Simulation summary

Formula  Case  Functional  Remark  Result
(Ba, W) co-doped monoclinic Hf0.5Zr0.5O2 (P21/c) with 3.12% Ba and 3.12% W on the cation sites  stress-free, one quasi-random Hf15Zr15BaWO64 cell  r²SCAN+rVV10  -  mean Bader charge of Ba 1.53 e; mean Bader charge of Hf 2.72 e; mean Bader charge of Zr 2.68 e; mean Bader charge of W 3.13 e; mean Bader charge of O -1.34 e
tetragonal P42/nmc HfO2 with Ba and W substituting 6.25% and 6.25% of the cations, respectively  stress-free, one quasi-random Hf28Ba2W2O64 cell  r²SCAN+rVV10  the tetragonal cell is distorted, and is tetragonal only on average  mean Bader charge of Ba 1.55 e; mean Bader charge of Hf 2.73 e; mean Bader charge of W 3.09 e; mean Bader charge of O -1.34 e